Within transition-state theory on optB88-vdW//r²SCAN+rVV10, (cyclopentadienyl)tris(dimethylamido)hafnium adsorbed on bare Co(0001) (0.84 nm² cell) (remark: not checked against measurements; crowded by its periodic images) is found to have a molecular desorption activation energy from the local Arrhenius slope at 250 °C of 1.58 eV, a log10 of the first-order rate constant for molecular desorption in s⁻¹ at 150 °C of 3.7, a log10 of the first-order rate constant for molecular desorption in s⁻¹ at 250 °C of 7.3, a log10 of the first-order rate constant for molecular desorption in s⁻¹ at 350 °C of 9.8 and a log10 of the first-order rate constant for molecular desorption in s⁻¹ at 450 °C of 11.5.